| Compound | Space group | Method | Bulk modulus K [GPa] |
|---|---|---|---|
| D03 Fe3Co | - | GGA-PBE | 190 |
| Sn2GeSi | R3m | PET-OMAD-S (machine-learned potential) | 53 |
| In6SbAs4P | Cm | GGA-PBEsol | 54 |
| trigonal CdZn5S3O3 | P3m1 | r2SCAN meta-GGA | 96 |
| rhombohedral La2AlPt3 | R-3m | PET-OMat-S (machine-learned potential) | 118 |
| trigonal NiZnInSb | P3m1 | GGA-PBE | 71 |
| monoclinic In2GaAl3Sb6 | Cm | DFT-LDA | 53 |
| hexagonal ZrMoN2 | P-6m2 | PET-MAD-S 1.6 (machine-learned potential) | 246 |